{"formula": "Si (elemental silicon)", "case": "interstitial Sc atom (Sc_{i}), global-minimum configuration found for each charge state", "xc": "DFT (r2SCAN)", "remark": "the spin is unsure", "Ω_rel for q = +1 with EF at the valence-band maximum [Å3]": 13.9, "ΔV_rel (q = +1, EF = EC) [Å3]": 11.1, "∂E^f/∂ε_biax, (001) plane, tensile ε > 0, q = +1, EF = VBM [meV/%]": -107, "strain derivative of the defect formation energy for uniaxial stress along [110] (tensile strain positive), charge state +1, EF at the VBM, minimum over defect orientations [meV/%]": -56, "max ∂E_form/∂ε for [110] uniaxial stress, tension positive, maximum taken over orientations, charge state q = +1, εF = VBM [meV/%]": -44}
{"formula": "monoclinic HfO2", "sg": "P21/c", "case": "Fe on Hf's site, in its lowest form at each charge", "xc": "hybrid DFT (HSE06)", "remark": "not checked against measurements", "Ω_rel for q = -2 with EF at the valence-band maximum [Å3]": 3.0, "ΔV_rel (q = -2, EF = EC) [Å3]": 2.9}
{"formula": "beta-gallia", "case": "Se at the O position (Se_{O}), global-minimum configuration found for each charge state", "xc": "DFT (r2SCAN)", "remark": "not checked against measurements", "Ω_rel for q = +2 with EF at the valence-band maximum [Å3]": 13.4, "ΔV_rel (q = +2, EF = EC) [Å3]": 27.8, "∂E^f/∂ε_biax, (001) plane, tensile ε > 0, q = +2, EF = VBM [meV/%]": -130, "formation energy strain slope, uniaxial tension ∥ [100], q = +2, EF − E_VBM = 0 [meV/%]": 21}
{"formula": "C-type yttrium(III) oxide", "case": "complex of Si at the Y position and an O-site vacancy (Si_{Y}–V_{O}), global-minimum configuration found for each charge state", "xc": "hybrid DFT (HSE06)", "remark": "an unsure charge correction; not checked against measurements", "Ω_rel for q = +3 with EF at the valence-band maximum [Å3]": -8.6, "ΔV_rel (q = +3, EF = EC) [Å3]": 5.3}
{"formula": "4H-SiC", "sg": "P63mc", "case": "interstitial W, in the lowest form on its migration path", "xc": "DFT (PBEsol)", "remark": "a rival form or path lies close; not checked against measurements", "relaxation volume in charge state 0 [Å3]": 14.6}
{"formula": "AlN (aluminium nitride)", "case": "Zn at the Al position (Zn_{Al}), global-minimum configuration found for each charge state", "xc": "DD-r²SCAN", "remark": "not checked against measurements", "Ω_rel for q = -1 with EF at the valence-band maximum [Å3]": 4.1, "ΔV_rel (q = -1, EF = EC) [Å3]": -2.9, "∂E^f/∂ε_biax, (001) plane, tensile ε > 0, q = -1, EF = VBM [meV/%]": -184, "formation energy strain slope, uniaxial tension ∥ [100], q = -1, EF − E_VBM = 0 [meV/%]": -66}
{"formula": "hafnon (hafnium orthosilicate)", "case": "complex of a Hf-site vacancy and an O-site vacancy (V_{Hf}–V_{O}), global-minimum configuration found for each charge state", "xc": "DFT (r2SCAN)", "remark": "not checked against measurements", "Ω_rel for q = -2 with EF at the valence-band maximum [Å3]": 8.9, "ΔV_rel (q = -2, EF = EC) [Å3]": 0.9, "∂E^f/∂ε_biax, (001) plane, tensile ε > 0, q = -2, EF = VBM [meV/%]": -92, "strain derivative of the defect formation energy for uniaxial stress along [100] (tensile strain positive), charge state -2, EF at the VBM, minimum over defect orientations [meV/%]": -78, "max ∂E_form/∂ε for [100] uniaxial stress, tension positive, maximum taken over orientations, charge state q = -2, εF = VBM [meV/%]": -9}
{"formula": "α-aluminium oxide", "case": "complex of F at the O position and an interstitial H atom (F_{O}–H_{i}), global-minimum configuration found for each charge state", "xc": "DFT (r2SCAN)", "remark": "not checked against measurements", "Ω_rel for q = -2 with EF at the valence-band maximum [Å3]": 14.7, "ΔV_rel (q = -2, EF = EC) [Å3]": -1.2, "∂E^f/∂ε_biax, (001) plane, tensile ε > 0, q = -2, EF = VBM [meV/%]": -676, "strain derivative of the defect formation energy for uniaxial stress along [100] (tensile strain positive), charge state -2, EF at the VBM, minimum over defect orientations [meV/%]": -339, "max ∂E_form/∂ε for [100] uniaxial stress, tension positive, maximum taken over orientations, charge state q = -2, εF = VBM [meV/%]": -106}
{"formula": "GaN (gallium(III) nitride)", "case": "interstitial Ni atom (Ni_{i}), global-minimum configuration found for each charge state", "xc": "DFT (r2SCAN)", "remark": "not checked against measurements", "Ω_rel for q = +2 with EF at the valence-band maximum [Å3]": 10.5, "ΔV_rel (q = +2, EF = EC) [Å3]": 22.0, "∂E^f/∂ε_biax, (001) plane, tensile ε > 0, q = +2, EF = VBM [meV/%]": -293, "formation energy strain slope, uniaxial tension ∥ [100], q = +2, EF − E_VBM = 0 [meV/%]": -99}
{"formula": "hexagonal lanthanum(III) oxide", "sg": "P-3m1", "case": "C at the O position (C_{O}), global-minimum configuration found for each charge state", "xc": "DD-r²SCAN", "remark": "not checked against measurements", "Ω_rel for q = -2 with EF at the valence-band maximum [Å3]": 12.6, "ΔV_rel (q = -2, EF = EC) [Å3]": 11.7, "∂E^f/∂ε_biax, (001) plane, tensile ε > 0, q = -2, EF = VBM [meV/%]": -89, "formation energy strain slope, uniaxial tension ∥ [100], q = -2, EF − E_VBM = 0 [meV/%]": -17}
{"formula": "Au (gold)", "case": "substitutional Co (Co_{Au})", "xc": "DFT (PBEsol)", "remark": "this method missed its lab check", "relaxation volume ΔV_rel [Å3]": -5.1, "dE_f/dε for biaxial strain in the (111) plane, tension positive [meV/%]": 35, "strain derivative of the defect formation energy under uniaxial tension along [100] [meV/%]": 4}
{"formula": "TiSi2", "sg": "Fddd", "case": "Si vacancy, with a the shortest axis and c the longest", "xc": "DFT (r2SCAN)", "relaxation volume in a 192-site supercell [Å3]": -0.2, "d_min(vacancy–Si) [angstrom]": 2.53}
{"formula": "InGaZnO4", "sg": "P2/m", "case": "Hg on Ga's site, with its cations ordered, in its lowest form at each charge", "xc": "hybrid DFT (HSE06)", "remark": "not checked against measurements", "Ω_rel for q = +1 with EF at the valence-band maximum [Å3]": 11.4, "ΔV_rel (q = +1, EF = EC) [Å3]": 15.1, "∂E^f/∂ε_biax, (001) plane, tensile ε > 0, q = +1, EF = VBM [meV/%]": -112, "formation energy strain slope, uniaxial tension ∥ [100], q = +1, EF − E_VBM = 0 [meV/%]": -46}
{"formula": "diamond (carbon)", "case": "interstitial Al atom (Al_{i}), in the lowest-energy configuration along its migration path", "xc": "DFT (r2SCAN)", "remark": "this method missed its lab check", "Ω_rel for q = +1 with EF at the valence-band maximum [Å3]": 15.5, "ΔV_rel (q = +1, EF = EC) [Å3]": 16.3}
{"formula": "body-centered cubic tantalum metal", "case": "substitutional Zn (Zn_{Ta})", "xc": "DFT (PBEsol)", "remark": "this method missed its lab check", "relaxation volume ΔV_rel [Å3]": -3.2, "dE_f/dε for biaxial strain in the (110) plane, tension positive [meV/%]": 39, "strain derivative of the defect formation energy under uniaxial tension along [100] [meV/%]": 11}
{"formula": "MnP-type nickel monosilicide", "case": "Ni-site vacancy (V_{Ni})", "xc": "DFT (PBEsol)", "remark": "not checked against measurements", "relaxation volume ΔV_rel [Å3]": -4.5, "dE_f/dε for biaxial strain in the (001) plane, tension positive [meV/%]": 61, "strain derivative of the defect formation energy under uniaxial tension along [100] [meV/%]": 3}
{"formula": "wurtzite beryllia", "case": "B at the Be position (B_{Be}), global-minimum configuration found for each charge state", "xc": "DD-r²SCAN", "remark": "not checked against measurements", "Ω_rel for q = -3 with EF at the valence-band maximum [Å3]": 19.7, "ΔV_rel (q = -3, EF = EC) [Å3]": -4.7, "∂E^f/∂ε_biax, (001) plane, tensile ε > 0, q = -3, EF = VBM [meV/%]": -632, "strain derivative of the defect formation energy for uniaxial stress along [100] (tensile strain positive), charge state -3, EF at the VBM, minimum over defect orientations [meV/%]": -335, "max ∂E_form/∂ε for [100] uniaxial stress, tension positive, maximum taken over orientations, charge state q = -3, εF = VBM [meV/%]": -113}
{"formula": "rutile stannic oxide", "case": "O-site vacancy (V_{O}), global-minimum configuration found for each charge state", "xc": "hybrid DFT (HSE06)", "remark": "not checked against measurements", "Ω_rel for q = +1 with EF at the valence-band maximum [Å3]": 1.8, "ΔV_rel (q = +1, EF = EC) [Å3]": 10.6}
{"formula": "theta-copper dialuminide", "sg": "I4/mcm", "case": "Pd at the Cu position (Pd_{Cu})", "xc": "DFT (r2SCAN)", "remark": "not checked against measurements", "relaxation volume ΔV_rel [Å3]": 4.9, "dE_f/dε for biaxial strain in the (001) plane, tension positive [meV/%]": -31, "strain derivative of the defect formation energy under uniaxial tension along [100] [meV/%]": -10}
{"formula": "Al", "sg": "Fm-3m", "case": "V on Al's site", "xc": "DFT (r2SCAN)", "remark": "it's magnetic in only some functionals", "relaxation volume in a 216-site supercell [Å3]": -3.1, "nearest defect atom–Al distance [angstrom]": 2.78, "μ_V of the defect atom (local, > 0 if aligned with the cell moment) [Bohr magnetons]": 1.60}
{"formula": "B2 RuAl", "sg": "Pm-3m", "case": "Ni on Ru's site", "xc": "RPBE", "remark": "not checked against measurements", "relaxation volume ΔV_rel [Å3]": -2.4, "dE_f/dε for biaxial strain in the (001) plane, tension positive [meV/%]": 31, "strain derivative of the defect formation energy under uniaxial tension along [100] [meV/%]": 11}
{"formula": "alpha-quartz silicon dioxide", "case": "complex of As at the Si position and interstitial O (As_{Si}–O_{i}), global-minimum configuration found for each charge state", "xc": "DFT (r2SCAN)", "remark": "not checked against measurements", "Ω_rel for q = +1 with EF at the valence-band maximum [Å3]": 11.9, "ΔV_rel (q = +1, EF = EC) [Å3]": 26.8, "∂E^f/∂ε_biax, (001) plane, tensile ε > 0, q = +1, EF = VBM [meV/%]": -9, "strain derivative of the defect formation energy for uniaxial stress along [100] (tensile strain positive), charge state +1, EF at the VBM, minimum over defect orientations [meV/%]": -10, "max ∂E_form/∂ε for [100] uniaxial stress, tension positive, maximum taken over orientations, charge state q = +1, εF = VBM [meV/%]": 1}
{"formula": "hcp cobalt metal", "sg": "P6_3/mmc", "case": "substitutional Ir (Ir_{Co})", "xc": "RPBE", "remark": "this method missed its lab check", "relaxation volume ΔV_rel [Å3]": 4.8, "dE_f/dε for biaxial strain in the (001) plane, tension positive [meV/%]": -95, "strain derivative of the defect formation energy under uniaxial tension along [100] [meV/%]": -27}
{"formula": "RuSi (ruthenium monosilicide)", "sg": "Pm-3m", "case": "O trapped at a vacancy of Si, O in 1-fold Si coordination", "xc": "DFT (r2SCAN)", "remark": "rough, from a coarse k-mesh", "relaxation volume ΔV_rel [Å3]": 4.6}
{"formula": "NbSi2 (niobium disilicide)", "sg": "P6_222", "case": "interstitial N atom (N_{i})", "xc": "DFT (r2SCAN)", "relaxation volume in a 243-site supercell [Å3]": 10.0, "nearest defect atom–Si distance [angstrom]": 1.73, "Bader charge of the N defect atom [e]": -2.21}
{"formula": "Ir", "sg": "Fm-3m", "case": "off-center O on Ir's site", "xc": "DFT (r2SCAN)", "relaxation volume in a 216-site supercell [Å3]": 0.7, "nearest defect atom–Ir distance [angstrom]": 1.98, "off-centre displacement of the O defect atom from its site [angstrom]": 1.19, "Bader charge of the O defect atom [e]": -0.85}
{"formula": "zincblende Si0.5Ge0.5", "sg": "F-43m", "case": "interstitial Ga atom (Ga_{i}), ordered alloy, lowest-energy configuration along the migration path", "xc": "DFT (PBEsol)", "remark": "not checked against measurements", "Ω_rel for q = +1 with EF at the valence-band maximum [Å3]": 17.6, "ΔV_rel (q = +1, EF = EC) [Å3]": 14.4}
{"formula": "RhAl (rhodium aluminide)", "sg": "Pm-3m", "case": "Cl hopping between interstitial positions, highest saddle point along the three-dimensional migration path, Cl adjacent to 4 Al and 2 Rh", "xc": "DFT (r2SCAN)", "remark": "rough, from a coarse k-mesh", "relaxation volume ΔV_rel [Å3]": 27.4}
{"formula": "TiN (titanium mononitride)", "case": "complex of Cu at the Ti position and a Ti-site vacancy (Cu_{Ti}–V_{Ti}), in the lowest-energy configuration along its migration path", "xc": "DFT (PBEsol)", "remark": "a rival form or path lies close; not checked against measurements", "relaxation volume ΔV_rel [Å3]": -2.7}
{"formula": "cubic indium sesquioxide", "case": "Tc at the In position (Tc_{In}), global-minimum configuration found for each charge state", "xc": "hybrid DFT (HSE06)", "remark": "not checked against measurements", "Ω_rel for q = +2 with EF at the valence-band maximum [Å3]": -3.9, "ΔV_rel (q = +2, EF = EC) [Å3]": 8.0}
{"formula": "fluorite-type CoSi2", "sg": "Fm-3m", "case": "W on Co's site", "xc": "DFT (r2SCAN)", "remark": "not checked against measurements", "relaxation volume ΔV_rel [Å3]": 10.6, "(dE_f/dε_∥)_min over orientations, (001) biaxial strain, tension positive [meV/%]": -306, "biaxial strain coefficient of the defect formation energy ((001) plane, tensile positive), highest value over all orientations [meV/%]": -2, "strain derivative of the defect formation energy for uniaxial stress along [100] (tensile strain positive), minimum over defect orientations [meV/%]": -96, "dE_f/dε for uniaxial stress ∥ [100] (ε > 0 in tension, max. over orientations) [meV/%]": 94}
{"formula": "TaSi2", "sg": "P6222", "case": "interstitial Si, in an open site, not as a dumbbell, lowest such form found", "xc": "DFT (r2SCAN)", "relaxation volume in a 162-site supercell [Å3]": 17.8}